Simulation summary

rock salt BaSe in Fm-3m was studied in revPBE+D3, where its ν_TO(Γ) equals 109 cm-1. In experiments on it, the zone-centre TO phonon is 100 cm⁻¹.

alpha-ThC2 in C2/c was studied in BEEF-vdW, where its enthalpy of formation equals -0.30 eV per atom. In experiments on it, the formation enthalpy is -117.2 kJ/mol (monoclinic, 298 K).